RPBE run on a 2-atom Au cluster on bare TiN(111), ending in Ti, unreacted with the surface (remark: the same calculation in r2SCAN+rVV10 missed its lab check; the program warned about an electronic state; the slab's magnetism may be an artefact) finished: energy of the heaped or upright form less the flat-lying form = 2.06 eV
r2SCAN+rVV10 run on Ta_3 cluster adsorbed on the α-cristobalite SiO2(101) surface at a coverage of 4.9 single silanols/nm², unreacted with the surface (remark: this method missed its lab check; may include a change of the surface itself; a much lower form may have been missed; rests on an intact structure that is metastable against reacting with the surface; the heaped form may be barely stable, or a saddle) finished: energy of the heaped or upright form less the flat-lying form = 0.97 eV
r2SCAN+rVV10 run on adsorbed W cluster of size n = 2 on an isolated MoS2 monolayer with a 1/16 fraction of S vacancies in its top S plane, unreacted with the surface (remark: this method missed its lab check; only one of the forms has an atom in the vacancy; rests on an intact structure that is metastable against reacting with the surface; the flat form isn't level) finished: energy of the heaped or upright form less the flat-lying form = 3.60 eV
HSE06+D3(BJ)//r2SCAN+rVV10 run on Ag_4 on fully CH3-terminated Si(111) (one CH3 on each top Si atom), unreacted with the surface (remark: the same calculation in r2SCAN+rVV10 missed its lab check; the flat form may be barely stable, or a saddle) finished: energy of the heaped or upright form less the flat-lying form = -0.08 eV